{"formula": "neutral Mg atom interacting with a neutral Cu atom in vacuum", "case": "most stable electronic state found", "xc": "scalar-relativistic r2SCAN", "energy spacing of the two most stable electronic configurations identified at an interatomic distance of 1.3 Å [eV]": 0.56, "energy spacing of the two most stable electronic configurations identified at an interatomic distance of 1.4 Å [eV]": 0.74, "energy spacing of the two most stable electronic configurations identified at an interatomic distance of 1.5 Å [eV]": 0.90}
{"formula": "RuAl", "sg": "#221", "case": "step along [010] on the Al-terminated (100) surface, vicinal (201), terrace width = 6.0 Å, step height = 1 layer, unreconstructed, minimum-energy edge termination (PBEsol, midpoint μ), CN_min = 6 (Al), Al excess vs bulk + terraces = 0.5 atoms/period", "xc": "PBEsol", "reduction in step energy per period due to relaxation [meV]": -115, "number of missing neighbors within 3.09 Å per step period, in excess of those of the terraces": 6, "repeat distance along the step [angstrom]": 2.98, "height difference between adjacent terraces [angstrom]": 2.98}
{"formula": "unmodified (001) face of monoclinic-phase HfO2", "case": "etch step SF4(g) → F (on 1 Hf) + F (on 2 Hf) + SF2 (on 1 O) (SF4 breaking its S-F bond), cell area 1.06 nm²", "xc": "RPBE//r2SCAN+rVV10", "remark": "not checked against measurements; the surface is metastable, as it has a lower form", "ΔE_rxn (separated reactants → product) [eV]": -3.64}
{"formula": "cubic diamond (C)", "case": "H_i center, net charge -1 e", "xc": "HSE06", "remark": "from a small supercell, whose images affect the defect strongly", "radial distance R of the 2 nearest C atoms from H [angstrom]": 1.15, "H–C bond-stretching force constant (2 nearest C neighbours) [eV/Å²]": 2.9, "H–C distance (3rd to 8th nearest C atoms) [angstrom]": 1.99, "k_stretch(H–C) for the 3rd–8th nearest C [eV/Å²]": 4.6}